When Ca2PdH4 in I4/mmm is calculated with GGA-PBEsol, the Debye temperature from elastic constants is 427.1 K.

When GaZnAu6Ba2 in R-3m is calculated with N12 (remark: doubtful: it includes the strain energy of another functional's geometry), the ΔE_f is -0.39 eV atom⁻¹.

We ran r2SCAN+SOC on a (001) slab of Au2GeSb in Pmmn (14.8 Å film) (remark: doubtful) and found that its electronic density of states near the Fermi level (within about 0.2 eV) is 0.419 states/eV per atom.

We ran LDA on ZrHfCl4Br4 in P2 (remark: doubtful: it includes the strain energy of another functional's geometry) and found that its ΔE_f is -1.88 eV atom⁻¹.

When an As_Si center (site 2 of 2) in Pt4ThLaSi4 in C2/m (1 in 12) is calculated with GGA-PBEsol, the energy of substitution is 0.14 eV.

We ran r²SCAN on CoPtNi2 in P4/mmm and found that its a is 3.623 angstrom and its unit cell dimension c is 3.659 angstrom.

We ran HSE on a (001) slab of CoRh4V4 in I4/mmm (3.6 Å film) (remark: doubtful: it includes the strain energy of another functional's geometry) and found that its surface energy σ is 2.68 J/m^2.

When a (101) slab of Nb5Ta4Hf in P4/mmm (12.9 Å film) is calculated with GGA-PBEsol, the work function Φ is 3.83 eV.

We ran r²SCAN on a (11-20) slab of Cu2ScYO4 in P-3m1 (8.4 Å film) and found that its electron affinity is 1.57 eV.

When Ta4WSe10 in Cm is calculated with r2SCAN+SOC (remark: doubtful: it includes the strain energy of another functional's geometry), the ΔE_f is -0.86 eV atom⁻¹.

We ran r2SCAN+D3(BJ) on a (010) slab of W2Ta3C5 in Immm (8.8 Å film) (remark: doubtful: it includes the strain energy of another functional's geometry) and found that its surface energy σ is 1.82 J/m^2.

When a Sn_Mg center (14-fold site) in AlPdMg5 in P4/mmm (1 in 20) is calculated with BEEF-vdW (remark: doubtful: it includes the strain energy of another functional's geometry), the energy of substitution is 0.16 eV.